Simulation summary

Crystal; Space group; System; Method; Remark; Result
monoclinic Br2 Mn1 O2 Sn2; C2/m, no. 12; -; r2SCAN+U+rVV10; -; "electron affinity of the monolayer 3.27 eV; out-of-plane distance between a layer's outermost nuclei 3.89 angstrom; interlayer distance in the bulk crystal 6.69 angstrom; d_min (interlayer, atom to atom) 3.91 angstrom"
rhombohedral Sb(10-11); -; top layer Sb, then Sb; r2SCAN+rVV10; -; outward shift δz of outer Sb atoms with respect to mid-slab 0.06 angstrom
orthorhombic Au1 Cu1 In2 S4; Fmm2, no. 42; copper-on-indium antisite defect (CuIn), in the growth that favours it most; r2SCAN with HSE06 band edges; further charges may be stable; "defect formation energy of the -1 charge state for E_F at the valence band edge 1.48 eV; defect formation energy of the -2 charge state for E_F at the valence band edge 2.74 eV"
orthorhombic Au7 Rb3(001); Cmmm, no. 65; top layer a half-occupied layer of Rb2Au, then 2 Au; r2SCAN meta-GGA; -; "outward shift δz of outer Rb atoms with respect to mid-slab -0.29 angstrom; outward shift δz of outer Au atoms with respect to mid-slab 0.10 angstrom"
AgSc(SO4)2; C2/m; (10-1) surface, ending in 2 O over 2 O and S, from the bulk band edges; r2SCAN meta-GGA; -; electron affinity 3.21 eV
SnS2; Fd-3m; Al on Sn's site; r2SCAN with HSE06 band edges; -; "number of singly occupied orbitals in the +1 charge state 0.00; number of singly occupied orbitals in the 0 charge state 1; number of singly occupied orbitals in the -1 charge state 0.00"
bixbyite In2O3(201); Ia-3, no. 206; top layer a half-occupied layer of O, then O (out of InO2), In, InO (out of InO2), a half-occupied layer of O and O; r2SCAN meta-GGA; -; surface energy γ 1.50 J/m2
orthorhombic Mg1 Se2 Zn1; Pmc21, no. 26; selenium-on-zinc antisite defect (SeZn), in the growth that favours it most; r2SCAN+rVV10 with HSE06 band edges; further charges may be stable; formation energy with the Fermi level at midgap 1.62 eV